Simulation summary

[PET-MAD-S 1.6 (machine-learned potential)] YCuIn₅ in P4/mmm, neutral In-on-Cu antisite defect (In_Cu), 28-atom cell, μ_i = μ_i(pure element): formation energy = 1.13 eV